DFT results

- K2Np3O8(TeO3)2 (#2): r²SCAN shifted to the HSE06 gap principal refractive index at 589 nm (axis inclined 7° to c) 1.88, refractive index for 589 nm light polarised at an angle of 38° to the b-axis 1.96, RI at 589 nm (vibration direction 22° from a) 2.01